Simulation summary

Task: estimate the r2SCAN+rVV10 result for BCl₃ on a Si(100)-(2×1) slab whose dimers each hold one OH and one H, with all OH on the same side of the row (not dissociated, surface concentration 0.85E14 cm-2) (remark: at best metastable, as a reacted form is lower in r2SCAN+rVV10).
Answer: shortest B-O bond length between adsorbate and surface 1.52 Å, closest H···Cl hydrogen-bonding contact, surface O-H as donor 2.42 Å and maximum adsorption-induced B–Cl bond length change 0.125 Å

Q: What does r2SCAN+rVV10 give for BMe3 adsorbed on amorphous HfO2 with 6.7 OH per nm² (not dissociated, surface concentration 0.84E14 cm-2) (remark: one small patch, and a learned potential made the glass)?
A: The shortest B-O bond length between adsorbate and surface is 1.65 Å and the maximum adsorption-induced B–C bond length change is 0.051 Å.

Task: estimate the r2SCAN+rVV10 result for BMe3 adsorbed on amorphous Al2O3 with 7.2 OH per nm² (coverage 0.90 per nm², intact) (remark: one small patch, and a learned potential made the glass; the surface is metastable, as it has a lower form).
Answer: shortest B-O bond length between adsorbate and surface 1.64 Å, maximum adsorption-induced B–C bond length change 0.063 Å and maximum adsorption-induced C–H bond length change 0.010 Å

Q: What does r2SCAN+rVV10 give for BH₃ on low-cristobalite SiO₂(101) with OSiMe3 and OH densities of 2.4 and 2.4 per nm², respectively (not dissociated, surface concentration 0.61E14 cm-2) (remark: distant slab atoms move, so it may depend on the cell's size; one of several forms of this termination; at best metastable, as a reacted form is lower in r2SCAN+rVV10)?
A: The shortest B-O bond length between adsorbate and surface is 1.68 Å and the maximum adsorption-induced B–H bond length change is 0.018 Å.

Task: estimate the r2SCAN+rVV10 result for BCl3 adsorbed on Si0.5Ge0.5(100), with OH on each dimer's Si and H on its Ge, on alternate sides of the row (coverage 0.82 per nm², intact) (remark: one random arrangement of the alloy).
Answer: shortest B-O bond length between adsorbate and surface 1.54 Å, closest H···Cl hydrogen-bonding contact, surface O-H as donor 2.41 Å and maximum adsorption-induced B–Cl bond length change 0.117 Å